DFT results

With transition-state theory on optB88-vdW//r2SCAN+rVV10 (no better than guessing on published processes), we obtain for the initial uptake of (1-ethyl-1,4-cyclohexadiene)(ethylbenzene)ruthenium after the inhibitor acetic acid (100 Pa; a layer with a one-molecule gap in each cell wherever it stays, which leaves SiOCH with none) on adsorbate-free Ru(0001) against model SiOCH (methylated a-SiO2, 2.8 Si-bound CH3 and 1.4 OH per square nanometre) (at 10 Pa precursor) (remark: r2SCAN+rVV10 missed its lab check on sticking probabilities; first steps on ideal surfaces, not a film's selectivity; one patch of a glass that a learned potential made; the limits are for a further step that takes 1 s or no time; the slab may have a lower form; this approach missed its lab check on selectivity; uptake on Ru(0001) is rough; uptake on SiOCH may be too low) a minimum log10 ratio of the uptake rate on Ru(0001) to that on SiOCH at 150 °C of -18.6, a minimum log10 ratio of the uptake rate on Ru(0001) to that on SiOCH at 250 °C of -14.5, a minimum log10 ratio of the uptake rate on Ru(0001) to that on SiOCH at 350 °C of -11.8, an upper bound for the uptake rate on Ru(0001) relative to that on SiOCH, as log10, at 150 °C of -16.6, an upper bound for the uptake rate on Ru(0001) relative to that on SiOCH, as log10, at 250 °C of -10.4 and an upper bound for the uptake rate on Ru(0001) relative to that on SiOCH, as log10, at 350 °C of -7.0.